First-principles data

ordered MnSe0.5Te0.5 [P3m1] (at the lattice parameters of Zn2SeTe) was studied in DFT-PBE (remark: doubtful), where its density of states within about 0.2 eV of the Fermi level equals 0.534 states/eV per atom and its spin polarisation near the Fermi level equals -50.80 %.